rVV10 gives a neutral molybdenum interstitial (Mo_{i}) in Mo2VReTe8 (#44) (24-site supercell) (remark: doubtful: the moment doesn't fit the electron count, so bands are partly filled on this k-mesh) a net spin magnetisation per cell of 1.008 μ_B and a highest spin magnetic moment among all atomic sites of 1.071 μ_B.
DFT-LDA predicts that V substituting for Zr in ZrSnS4 (P21) (1 in 4) has a net spin magnetisation per cell of 0.999 μ_B and a highest spin magnetic moment among all atomic sites of 0.800 μ_B.
HSE06 hybrid DFT gives a neutral vacant selenium site (Va_{Se}) (next to 2 Mn) in CsGdMnSe3 (#63) (36-site supercell) (remark: not the ground state) a net spin magnetisation per cell of 72 μ_B and a highest spin magnetic moment among all atomic sites of 6.922 μ_B.
DFT (PBEsol) predicts that B substituting for S in Zr2PdS4 (I41/amd) (1 in 16) (remark: doubtful: the moment doesn't fit the electron count, so bands are partly filled on this k-mesh) has a net spin magnetisation per cell of 0.843 μ_B and a highest spin magnetic moment among all atomic sites of 0.080 μ_B.
r2SCAN+rVV10 gives a neutral vacant tellurium site (Va_{Te}) (site 4 of 4) in MoVTe4 (#164) (36-site supercell) (remark: doubtful: the moment doesn't fit the electron count, so bands are partly filled on this k-mesh) a net spin magnetisation per cell of 8.101 μ_B and a highest spin magnetic moment among all atomic sites of 1.260 μ_B.
PBEsol+U predicts that Sb substituting for Mg in MgVO3 (Cmcm) (25% Sb) has a net spin magnetisation per cell of 5 μ_B and a highest spin magnetic moment among all atomic sites of 1.835 μ_B.
HSE06 hybrid DFT gives Zr substituting for Ga (site 1 of 3) in Ga7Te10 (R32) (1 in 14) a net spin magnetisation per cell of 1 μ_B and a highest spin magnetic moment among all atomic sites of 0.636 μ_B.
r2SCAN+rVV10 predicts that an oxygen dopant on a nitrogen site (O_{N}) in VNCl4 (#2) (1 out of 6) has a net spin magnetisation per cell of 1 μ_B.
EV93 gives a neutral Al vacancy (site 2 of 2) in BeAl2Te4 (I-4) (35-atom cell) a net spin magnetisation per cell of 0.994 μ_B and a highest spin magnetic moment among all atomic sites of 0.129 μ_B.
EV93 predicts that a neutral sulfur-on-bismuth antisite defect (S_{Bi}) (3-fold site) in a sheet of ordered BiSbS1.5Se1.5 (30-site supercell) has a net spin magnetisation per cell of 1 μ_B and a highest spin magnetic moment among all atomic sites of 0.253 μ_B.
r2SCAN+rVV10 gives a neutral O vacancy (next to 1 Os) in Ca2OsInO6 (P21/c) (40-atom cell) (remark: not the ground state) a net spin magnetisation per cell of 12 μ_B and a highest spin magnetic moment among all atomic sites of 1.625 μ_B.
HSE06 hybrid DFT predicts that a niobium dopant on a molybdenum site (Nb_{Mo}) in La2MoO5 (#87) (1 out of 4) (remark: doubtful: the run may have ended in a false, metastable or unconverged electronic or spin state) has a net spin magnetisation per cell of 3 μ_B and a highest spin magnetic moment among all atomic sites of 0.393 μ_B.
r2SCAN meta-GGA gives Ta substituting for Mg in MgO2 (Pa-3) (1 in 8) (remark: doubtful: two programs disagree under PBEsol) a net spin magnetisation per cell of 3 μ_B.
r2SCAN+D3(BJ) gives a nitrogen dopant on an oxygen site (N_{O}) in K3WO3F3 (#146) (1 out of 9) a net spin magnetisation per cell of 1 μ_B and a highest spin magnetic moment among all atomic sites of 0.611 μ_B.
PBEsol+SOC gives a neutral vacant scandium site (Va_{Sc}) (site 2 of 4) in YSc4AlN6 (#6) (24-site supercell) (remark: doubtful: the moment doesn't fit the electron count, so bands are partly filled on this k-mesh) a net spin magnetisation per cell of 0.665 μ_B, a highest spin magnetic moment among all atomic sites of 0.127 μ_B and a maximum absolute local orbital moment of 0.001 μ_B.
r2SCAN+rVV10 gives a neutral vacant fluorine site (Va_{F}) in Cs2TeO2F4 (#12) (36-site supercell) a net spin magnetisation per cell of 1 μ_B and a highest spin magnetic moment among all atomic sites of 0.306 μ_B.
DFT (PBEsol) gives Pt substituting for Al (site 2 of 2) in CaAl2O4 (P21/m) (6.25% Pt) a net spin magnetisation per cell of 1 μ_B and a highest spin magnetic moment among all atomic sites of 0.507 μ_B.
HSE06 hybrid DFT predicts that an antimony dopant on a selenium site (Sb_{Se}) (site 2 of 2) in ordered HgS0.75Se0.25 (#156) (1 out of 6) (remark: doubtful) has a net spin magnetisation per cell of 0.000 μ_B and a highest spin magnetic moment among all atomic sites of 0.000 μ_B.
DFT (PBEsol) predicts that an arsenic dopant on an oxygen site (As_{O}) (site 3 of 5) in K2MgH4Cr2O10 (#2) (1 out of 20) has a net spin magnetisation per cell of 1 μ_B and a highest spin magnetic moment among all atomic sites of 0.212 μ_B.
DFT (PBEsol) gives an iron dopant on an aluminum site (Fe_{Al}) in ZnAl2O4 spinel (#227) (1 out of 16) a net spin magnetisation per cell of 5 μ_B and a highest spin magnetic moment among all atomic sites of 3.920 μ_B.
DFT (PBEsol) gives a manganese dopant on a copper site (Mn_{Cu}) in Cu2CdGeS3Te (#8) (1 out of 8) (remark: doubtful: the moment doesn't fit the electron count, so bands are partly filled on this k-mesh) a net spin magnetisation per cell of 4.148 μ_B and a highest spin magnetic moment among all atomic sites of 3.627 μ_B.
mTASK predicts that a neutral vacant nitrogen site (Va_{N}) (4-fold site) in RbCaH6N3 (#15) (44-site supercell) has a net spin magnetisation per cell of 1 μ_B and a highest spin magnetic moment among all atomic sites of 0.020 μ_B.
r2SCAN meta-GGA predicts that a neutral vacant bromine site (Va_{Br}) in a sheet of CdMn2Br6 (36-site supercell) has a net spin magnetisation per cell of 39 μ_B and a highest spin magnetic moment among all atomic sites of 4.470 μ_B.
DFT-LDA gives a mercury dopant on a boron site (Hg_{B}) in Mg3BN3 (#123) (1 out of 8) (remark: doubtful) a net spin magnetisation per cell of 0.000 μ_B and a highest spin magnetic moment among all atomic sites of 0.000 μ_B.